First-principles data

RhSi (Pnma), Cl interstitial (Cl_i), preferred site, Cl from HCl with H2 evolution; RPBE on rescaled r²SCAN geometries (remark: not checked against measurements); E_sol (no ZPE) 6.02 eV; solution energy E_sol with r²SCAN ZPE 6.03 eV
iridium interstitial in amorphous La2O3, charge state -1, EF at midgap, averaged over the lowest-energy site of each cell; PBEsol on r²SCAN geometries (remark: not checked against measurements; a learned potential made the glass; charge or spin leaves the guest in some cells; an electronic state is unsure; the glass settled further in some cells); heat of solution relative to bulk Ir 2.78 eV; solution energy with a gas-phase Ir atom as reference -5.60 eV
NiAl (Pm-3m), Cd substitutional on Ni (Cd_Ni), Δμi ≤ 0 and vacancy E_f ≥ 0 as the only bounds on the rich limits, no limits from other compounds; PBEsol on r²SCAN geometries (remark: not checked against measurements); solution energy of Cd under Ni-rich conditions, relative to bulk Cd 2.61 eV; solution energy of Cd under Al-rich conditions, relative to bulk Cd 1.49 eV
V2N (P-31m), Re on V's site, rich limits set by the pure elements or spontaneous vacancies, ignoring other compounds; optB86b-vdW on r²SCAN geometries (remark: not checked against measurements); solution energy of Re under V-rich conditions, relative to bulk Re 1.70 eV; solution energy of Re under N-rich conditions, relative to bulk Re 0.06 eV
nickel interstitial in amorphous GeS2, charge state +1, EF at midgap, averaged over the lowest-energy site of each cell; r²SCAN+rVV10 on r²SCAN geometries (remark: not checked against measurements; a learned potential made the glass; the guest binds to a flaw of the glass in some cells; charge or spin leaves the guest in some cells); heat of solution relative to bulk Ni 0.36 eV; solution energy with a gas-phase Ni atom as reference -4.48 eV
Ti2AlN (P63/mmc), Ir on Al's site; r2SCAN meta-GGA (remark: not checked against measurements); dissolution energy of Ir with elemental bulk Ir and Al as reference states -0.32 eV
TaSi2 (P6222), Hf substitutional on Ta (Hf_Ta); PBEsol on r²SCAN geometries (remark: not checked against measurements); dissolution energy of Hf with elemental bulk Hf and Ta as reference states -0.11 eV
extra Ba atom in porous organosilicate glass (SiCOH) with two methyl groups to three Si, charge state +2, EF at midgap, averaged over the lowest-energy site of each cell; r²SCAN+rVV10 on r²SCAN geometries (remark: not checked against measurements; the glass is a bond-switching model); heat of solution relative to bulk Ba -1.63 eV; solution energy with a gas-phase Ba atom as reference -3.82 eV
MoC (P-6m2), Au substitutional on C (Au_C), Δμi ≤ 0 and vacancy E_f ≥ 0 as the only bounds on the rich limits, no limits from other compounds; PBEsol on r²SCAN geometries (remark: not checked against measurements); solution energy of Au under Mo-rich conditions, relative to bulk Au 8.07 eV; solution energy of Au under C-rich conditions, relative to bulk Au 8.52 eV
RuAl (Pm-3m), Ga substitutional on Al (Ga_Al), Δμi ≤ 0 and vacancy E_f ≥ 0 as the only bounds on the rich limits, no limits from other compounds; RPBE on r²SCAN geometries (remark: not checked against measurements); solution energy of Ga under Ru-rich conditions, relative to bulk Ga -0.54 eV; solution energy of Ga under Al-rich conditions, relative to bulk Ga 0.73 eV
W2N (I41/amd), Ni substitutional on W (Ni_W); r2SCAN meta-GGA (remark: not checked against measurements; the host's order may not be its lowest; the ideal crystal is unstable in this method); dissolution energy of Ni with elemental bulk Ni and W as reference states 0.16 eV
TiAlN2 (I41/amd), Ar trapped at a vacancy of N, Ar next to 3 Al and 3 Ti and 10 N, including the vacancy's formation, Ar taken from Ar gas, removed N referred to the pure element; PBEsol on rescaled r²SCAN geometries (remark: not checked against measurements); E_sol (no ZPE) 11.46 eV; solution energy E_sol with r²SCAN ZPE 11.51 eV
Mo2C (Pbcn), Cl trapped at a vacancy of Mo, Cl next to 3 Mo and 4 C, host C displaced off the lattice sites, including the vacancy's formation, Cl taken from Cl2 gas, removed Mo referred to the pure element; r2SCAN meta-GGA (remark: not checked against measurements); E_sol (no ZPE) 3.37 eV; solution energy E_sol including zero-point energy 3.42 eV
La2Si2O7 glass, one He atom, most favorable site in one cell, center to nearest glass atom 2.72 Å before insertion, shortest contact after insertion 2.74 Å for He–O; r²SCAN+rVV10 (remark: not checked against measurements; a learned potential made the glass); solution energy E_sol (gas-phase reference, negative = bound) -0.01 eV; E_sol(with ZPE) − E_sol(without ZPE) 0.03 eV
rhodium interstitial in amorphous TiO2, charge state +1, EF at midgap, averaged over the lowest-energy site of each cell; PBEsol on r²SCAN geometries (remark: not checked against measurements; a learned potential made the glass); heat of solution relative to bulk Rh 0.57 eV; solution energy with a gas-phase Rh atom as reference -6.10 eV
TaC (Fm-3m), V_C–P complex, vacancy creation plus P insertion beside 6 Ta, PH3 dissociating to supply P and give off H2, removed C at the pure element's chemical potential; r2SCAN meta-GGA (remark: not checked against measurements); E_sol (no ZPE) 2.19 eV; solution energy E_sol including zero-point energy 2.04 eV